DFT results

sapphire (Al2O3), substitutional Os on the Al site (Os_Al), charge 0, spin 1/2, about C3 symmetry, nucleus: Al with 6 O at 1.85 to 1.99 Å, 3.55 Å from the atom with the most spin, mean of 3 alike | DFT-HSE06 (remark: the isotropic part lacks core polarization) | isotropic ²⁷Al hyperfine coupling a 3.23 MHz | axial ²⁷Al hyperfine coupling b (A∥ = a + 2b) 0.69 MHz
2H-AlN, vacancy–B complex (Vac_N–B_Al), charge +2, spin 1/2, about Cs symmetry, nucleus: Al with 4 N at 1.88 to 1.98 Å, 3.09 Å from the atom with the most spin | PBEsol on HSE06 geometries (remark: the isotropic part lacks core polarization) | isotropic ²⁷Al hyperfine coupling a 8.58 MHz | axial ²⁷Al hyperfine coupling b (A∥ = a + 2b) 0.41 MHz